Simulation summary

With rev-vdW-DF2, we obtain for Me3Al on the unpassivated Cu(100) surface (molecular adsorption, coverage 0.99 nm⁻²) a closest bonding distance of adsorbate Al to surface Cu of 2.54 Å.